DFT results

ZrVSe$_3$Te, freestanding sheet
functional: HSE06
net magnetic moment: 0.26 μB/atom